Compound	Symmetry	System	Theory	Remark	Equilibrium activation energy Q for diffusion via Si vacancies in the Nb-rich limit, measured from its lowest-energy site [eV]	Si-rich equilibrium activation enthalpy of diffusion via V_Si, with its most stable site as the zero of energy [eV]
niobium disilicide	P6222, hexagonal	Rh dissolved, Δμ_i ≤ 0 and vacancy E_f ≥ 0 as the only bounds on the rich limits, no limits from other compounds	PBEsol on r2SCAN geometries	the same calculation in r2SCAN missed its lab check	2.30	5.64